{"formula": "YAgAl", "sg": "P31m", "case": "neutral Al interstitial, 54-atom cell", "xc": "DFT (r2SCAN)", "density of electronic states g(E) within roughly 0.4 eV on either side of the Fermi level [states/eV per atom]": 0.503}
{"formula": "Rh2PdSb", "sg": "I4/mmm", "case": "platinum dopant on a rhodium site (Pt_Rh), 1 in 16", "xc": "HSEsol", "density of electronic states g(E) within roughly 0.4 eV on either side of the Fermi level [states/eV per atom]": 0.583}
{"formula": "CaVB4", "sg": "P6/mmm", "case": "manganese dopant on a vanadium site (Mn_V), 1 in 4", "xc": "DFT (PBEsol)", "remark": "doubtful: the average over energy may be far from the value at the Fermi level itself, and can even change the other way", "density of electronic states g(E) within roughly 0.4 eV on either side of the Fermi level [states/eV per atom]": 0.366}
{"formula": "ordered Hf0.5Zr0.5As0.5P0.5", "sg": "P-6m2", "case": "selenium dopant on a phosphorus site (Se_P), 1 in 8", "xc": "DFT (r2SCAN)", "density of electronic states g(E) within roughly 0.4 eV on either side of the Fermi level [states/eV per atom]": 0.287}
{"formula": "Ru3CoAgAl5", "sg": "Cm", "xc": "DFT (r2SCAN)", "density of electronic states g(E) within roughly 0.4 eV on either side of the Fermi level [states/eV per atom]": 0.360, "spin polarization near the Fermi level [%]": -20.04, "max. atomic spin moment m_s [Bohr magnetons]": 2.060}
{"formula": "Sc6FeZn5", "sg": "C2/m", "case": "yttrium dopant on a scandium site (Y_Sc) (next to 1 Fe, 6 Sc and 7 Zn), 1 in 12", "xc": "WC", "density of electronic states g(E) within roughly 0.4 eV on either side of the Fermi level [states/eV per atom]": 0.728}
{"formula": "hexagonal titanium diboride", "case": "phosphorus dopant on a boron site (P_B), 1 in 16", "xc": "MS-B86bl", "density of electronic states g(E) within roughly 0.4 eV on either side of the Fermi level [states/eV per atom]": 0.231}
{"formula": "HfTiIr4Zn2", "sg": "P4/mmm", "xc": "vdW-DF2", "remark": "doubtful: the average over energy may be far from the value at the Fermi level itself, and can even change the other way", "density of electronic states g(E) within roughly 0.4 eV on either side of the Fermi level [states/eV per atom]": 0.222}
{"formula": "Zr2AlC", "sg": "R-3m", "case": "neutral Zr vacancy, 28-atom cell", "xc": "TM", "density of electronic states g(E) within roughly 0.4 eV on either side of the Fermi level [states/eV per atom]": 0.506}
{"formula": "VPd6Cu5", "sg": "C2/m", "case": "Pt substituting for Cu (site 3 of 3), 1 in 15", "xc": "r²SCAN+SOC", "density of electronic states g(E) within roughly 0.4 eV on either side of the Fermi level [states/eV per atom]": 0.613}
{"formula": "Ti2TaMoSi4", "sg": "Pmm2", "case": "neutral molybdenum on the titanium site (Mo_Ti) (next to 4 Mo, 6 Si and 2 Ti), 32-atom cell", "xc": "MGGAC", "density of electronic states g(E) within roughly 0.4 eV on either side of the Fermi level [states/eV per atom]": 0.481}
{"formula": "Ca2TiNi3As4", "sg": "C222", "xc": "hybrid DFT (HSE06)", "density of electronic states g(E) within roughly 0.4 eV on either side of the Fermi level [states/eV per atom]": 0.335}
{"formula": "Ti2TaMoS8", "sg": "Imm2", "case": "neutral Ta-on-Ti antisite, 24-atom cell", "xc": "rVV10", "density of electronic states g(E) within roughly 0.4 eV on either side of the Fermi level [states/eV per atom]": 0.555}
{"formula": "NiAu4Cu2", "sg": "I4/mmm", "case": "Cd substituting for Au, 25% Cd", "xc": "WC", "density of electronic states g(E) within roughly 0.4 eV on either side of the Fermi level [states/eV per atom]": 0.436}
{"formula": "ordered TiTa0.5Nb0.5C2", "sg": "I4/mmm", "xc": "hybrid DFT (HSE06)", "density of electronic states g(E) within roughly 0.4 eV on either side of the Fermi level [states/eV per atom]": 0.236}
{"formula": "Sr4In2N", "sg": "I4_1/amd", "case": "calcium dopant on a strontium site (Ca_Sr) (13-fold site), 1 in 16", "xc": "DFT (r2SCAN)", "density of electronic states g(E) within roughly 0.4 eV on either side of the Fermi level [states/eV per atom]": 0.417}